DFT results

RbBa₄F₁₀ (I4/mmm) by r2SCAN => Rb 4p electron count per atom (filled states) 6.0, band center ε_4p − EF of occupied Rb states -6.47 eV, Ba 5p electron count per atom (filled states) 5.9, band center ε_5p − EF of occupied Ba states -8.22 eV, F 2p electron count per atom (filled states) 5.8, band center ε_2p − EF of occupied F states -0.82 eV
KAgFe2Cl8 (P-3m1) by r2SCAN+U+rVV10 => Cl 3p electron count per atom (filled states) 5.6, occupied Cl 3p band center relative to the valence band maximum -2.04 eV
CaIr₂In₉ (P6/mmm) by r2SCAN => Ir 5d electron count per atom (filled states) 8.1, band center ε_5d − EF of occupied Ir states -3.16 eV, In 5s electron count per atom (filled states) 1.1, band center ε_5s − EF of occupied In states -6.02 eV, In 5p electron count per atom (filled states) 2.1, band center ε_5p − EF of occupied In states -3.70 eV
BaCu₂Si₃ (Cmcm) by r2SCAN => Ba 5p electron count per atom (filled states) 6.0, band center ε_5p − EF of occupied Ba states -12.86 eV, Cu 3d electron count per atom (filled states) 9.7, band center ε_3d − EF of occupied Cu states -3.22 eV, Si 3p electron count per atom (filled states) 3.2, band center ε_3p − EF of occupied Si states -2.85 eV
C₃₀H₃₀N₈O₆ (P1̄) by r2SCAN+rVV10 => N 2p electron count per atom (filled states) 3.4, occupied N 2p band center relative to the valence band maximum -4.33 eV
La₃Cu₂Ag (P3̄m1) by r2SCAN => La 5d electron count per atom (filled states) 2.3, band center ε_5d − EF of occupied La states -1.79 eV, La 4f electron count per atom (filled states) 0.2, band center ε_4f − EF of occupied La states -1.39 eV, Cu 3d electron count per atom (filled states) 9.7, band center ε_3d − EF of occupied Cu states -2.97 eV
C8H6CuN3 (P21/c) by r2SCAN+rVV10 => Cu 3d electron count per atom (filled states) 9.7, occupied Cu 3d band center relative to the valence band maximum -1.26 eV, C 2p electron count per atom (filled states) 2.5, occupied C 2p band center relative to the valence band maximum -6.17 eV, N 2p electron count per atom (filled states) 3.6, occupied N 2p band center relative to the valence band maximum -5.71 eV
InPu₂F₈ (Cm) by r2SCAN+U => In 5s electron count per atom (filled states) 1.8, band center ε_5s − EF of occupied In states -1.80 eV, In 5p electron count per atom (filled states) 0.4, band center ε_5p − EF of occupied In states -5.41 eV, Pu 6d electron count per atom (filled states) 1.0, band center ε_6d − EF of occupied Pu states -6.14 eV
AcRh₂Al₅ (Immm) by r2SCAN => Al 3p electron count per atom (filled states) 2.0, band center ε_3p − EF of occupied Al states -3.34 eV
Ba2LaV3O11 (P21/c) by r2SCAN => Ba 5p electron count per atom (filled states) 6.0, occupied Ba 5p band center relative to the valence band maximum -9.90 eV, La 5d electron count per atom (filled states) 1.1, occupied La 5d band center relative to the valence band maximum -2.39 eV, La 4f electron count per atom (filled states) 0.2, occupied La 4f band center relative to the valence band maximum -1.42 eV
tin(II) oxalate (C2/c) by r2SCAN+rVV10 => O 2p electron count per atom (filled states) 4.7, occupied O 2p band center relative to the valence band maximum -4.33 eV
KNa₄SnSb₃ (P2₁/c) by r2SCAN+rVV10 => K 3p electron count per atom (filled states) 6.0, occupied K 3p band center relative to the valence band maximum -14.47 eV, Sn 5s electron count per atom (filled states) 1.4, occupied Sn 5s band center relative to the valence band maximum -7.64 eV, Sn 5p electron count per atom (filled states) 2.5, Sb 5s electron count per atom (filled states) 1.7
NaLaSe₂ (R3̄m) by r2SCAN+rVV10 => La 5d electron count per atom (filled states) 1.8, La 4f electron count per atom (filled states) 0.2, occupied La 4f band center relative to the valence band maximum -0.71 eV, Se 4p electron count per atom (filled states) 4.9, occupied Se 4p band center relative to the valence band maximum -1.21 eV
La₂RhAs₂ (P6₃/mmc) by r2SCAN+rVV10 => La 5d electron count per atom (filled states) 1.9, La 4f electron count per atom (filled states) 0.2, band center ε_4f − EF of occupied La states -1.31 eV, Rh 4d electron count per atom (filled states) 8.4, band center ε_4d − EF of occupied Rh states -1.96 eV, As 4s electron count per atom (filled states) 1.5
Ba₄Pd₂Si₂₁ (Ama2) by r2SCAN => Ba 5p electron count per atom (filled states) 6.0, band center ε_5p − EF of occupied Ba states -14.21 eV, Pd 4d electron count per atom (filled states) 9.3, band center ε_4d − EF of occupied Pd states -3.61 eV, Si 3p electron count per atom (filled states) 2.9, band center ε_3p − EF of occupied Si states -4.04 eV
manganese tantalate (Pbcn) by r2SCAN+U => Mn 3d electron count per atom (filled states) 5.1, occupied Mn 3d band center relative to the valence band maximum -2.14 eV, Ta 5d electron count per atom (filled states) 2.3, occupied Ta 5d band center relative to the valence band maximum -5.12 eV, O 2p electron count per atom (filled states) 5.0, occupied O 2p band center relative to the valence band maximum -3.78 eV
Rb₂NaNiBr₆ (R3̄m) by r2SCAN+U+rVV10 => Rb 4p electron count per atom (filled states) 6.0, band center ε_4p − EF of occupied Rb states -9.33 eV, Ni 3d electron count per atom (filled states) 8.3, band center ε_3d − EF of occupied Ni states -3.40 eV, Br 4p electron count per atom (filled states) 5.6, band center ε_4p − EF of occupied Br states -1.39 eV
Y₄NiGa₁₂ (Im3̄m) by r2SCAN => Y 4d electron count per atom (filled states) 2.4, band center ε_4d − EF of occupied Y states -2.81 eV, Ni 3d electron count per atom (filled states) 8.9, band center ε_3d − EF of occupied Ni states -2.32 eV, Ga 4s electron count per atom (filled states) 1.1, band center ε_4s − EF of occupied Ga states -6.41 eV
NaMn(AsO₄)(CO₃) (P2₁) by r2SCAN+U => As 4p electron count per atom (filled states) 1.2, occupied As 4p band center relative to the valence band maximum -4.80 eV, O 2p electron count per atom (filled states) 4.8, occupied O 2p band center relative to the valence band maximum -2.56 eV
MoFeGa (P-62m) by r2SCAN => Mo 4d electron count per atom (filled states) 5.4, band center ε_4d − EF of occupied Mo states -2.63 eV, Fe 3d electron count per atom (filled states) 6.7, band center ε_3d − EF of occupied Fe states -2.61 eV, Ga 4s electron count per atom (filled states) 1.1, band center ε_4s − EF of occupied Ga states -7.64 eV
Au₈In₂Sb (P1̄) by r2SCAN => Au 5d electron count per atom (filled states) 9.7, band center ε_5d − EF of occupied Au states -4.41 eV, In 5s electron count per atom (filled states) 1.3, band center ε_5s − EF of occupied In states -5.88 eV, In 5p electron count per atom (filled states) 2.1, band center ε_5p − EF of occupied In states -3.81 eV
Mg2Au6Sn (C2/m) by r2SCAN => Au 5d electron count per atom (filled states) 9.8, band center ε_5d − EF of occupied Au states -4.76 eV, Sn 5s electron count per atom (filled states) 1.7, band center ε_5s − EF of occupied Sn states -7.42 eV, Sn 5p electron count per atom (filled states) 3.0, band center ε_5p − EF of occupied Sn states -4.20 eV
L1₂-ordered Pt₃Ag by r2SCAN => Pt 5d electron count per atom (filled states) 9.0, band center ε_5d − EF of occupied Pt states -3.03 eV, Ag 4d electron count per atom (filled states) 9.8, band center ε_4d − EF of occupied Ag states -4.47 eV
La2CuAlS5 (Cmc21) by r2SCAN => La 5d electron count per atom (filled states) 1.8, La 4f electron count per atom (filled states) 0.2, occupied La 4f band center relative to the valence band maximum -1.88 eV, Cu 3d electron count per atom (filled states) 9.7, occupied Cu 3d band center relative to the valence band maximum -1.82 eV, Al 3p electron count per atom (filled states) 1.6